Simulation summary

clean (-111)-oriented monoclinic ZrO2 surface, surface Zr atom (bonded to 6 O and H, and to Si of the adsorbate; 1.3 Å below the adsorbate-free surface's top heavy atom) beside reacted Si2H6 (split into SiH3 (on O) and SiH3 (on Zr)), 0.75 nm⁻² coverage
functional: r2SCAN ΔSCF on r2SCAN+rVV10 geometries
remark: its lab check passed, but had no case like this; other products may be lower; less sure, as electrons probably drifted into a level that the hole pulls down; less sure for a transition metal in a compound
Zr 3d5/2 CLS relative to the substrate component: -0.02 eV
final-state component of the Zr 3d5/2 CLS (referenced to the substrate line): -0.07 eV